Calculated properties

* Ag3Ca3PAs2 [No. 174], (0001) plane strained biaxially by -1.2%: r2SCAN+D3(BJ)-ATM calculated bandgap 0.00 eV
* Sn3Ge4Si3 [No. 8], (001) plane strained biaxially by -3%: PBEsol electronic density of states near the Fermi level (within about 0.2 eV) 0.139 states/eV per atom, elastic strain energy 17.02 meV/atom, average in-plane stress (σxx + σyy)/2 (tensile > 0) -3.342 GPa
* Hg [No. 191], uniaxial [0001] strain of +0.8%: WC average electron speed at the Fermi level 10.22 10⁵ m/s
* HfSnO4 [No. 30]: HSE06@PBE calculated bandgap 4.79 eV
* InScN2 [No. 156], (0001) plane strained biaxially by -2%: PBEsol ε⊥ (normal to the (0001) plane) 2.470 %
* Mo2CoNi [Pmmm]: PBE (remark: doubtful) average electron speed at the Fermi level 3.197 10⁵ m/s
* SbF3 [No. 225]: PBE (remark: without LO-TO splitting) ω_max(Γ) 342 cm^-1
* Nb3CrC2 [Cm]: PET-OMat-S (machine-learned potential) ΔEf -0.32 eV atom⁻¹
* NbTi2MoN4 [No. 10]: PBEsol electronic density of states near the Fermi level (within about 0.2 eV) 0.457 states/eV per atom
* AgCuCs6O2 [No. 187], (0001) plane strained biaxially by -1%: PBEsol electron effective mass 0.53 mₑ
* Cs2NaAuCl6 [I4/mmm], +1.2% biaxial strain in the (110) plane: PBE elastic strain energy 0.275 meV/atom, average in-plane stress (σxx + σyy)/2 (tensile > 0) 0.284 GPa
* cubic perovskite MgKF3: SevenNet-0 (machine-learned potential) polycrystalline longitudinal elastic wave velocity vl 6.494 km s⁻¹, polycrystalline transverse sound velocity 3.796 km s⁻¹, elastic-constant Debye temperature TD 528.5 K; vs experiment: longitudinal speed of sound 6.669 km/s (cubic perovskite, 293 K, Hill average of single-crystal elastic constants, ultrasonic pulse), transverse speed of sound 3.938 km/s (perovskite, single crystal, 298 K, Hill average of single-crystal constants, ultrasonic pulse), Debye temperature 556.5 K (cubic perovskite, 293 K, from elastic constants, from room-temperature elastic constants, Hill average, ultrasonic pulse)